HSE06-D3(BJ)//r2SCAN+rVV10 predicts that the etch step (*NH)2(*O)Si(OH) + HF(g) + HF(g) → (*NH)2SiF(OH) + *OH + HF(g) (HF breaking the Si-O back bond, with a second HF as the proton's relay) on Si₂N₂O (amorphous, surface groups per nm²: 1.7 NH₂, 3.4 OH, 3.4 NH) (at the Si that starts bonded to O at 1.62, O at 1.66, N at 1.70 and N at 1.73 Å, whose 1.66 Å bond breaks, 1.18 nm² cell) (remark: not checked against measurements; its edge-sharing tetrahedra may be unusually reactive; one patch of a glass that a learned potential made; one site of one small amorphous model; the surface is metastable, as it has a lower form) has an energy of reaction for infinitely separated reactants and products of -0.64 eV, an adsorbed product complex energy with respect to the isolated reactants of -0.98 eV and a desorption energy of the gas-phase product of 0.34 eV.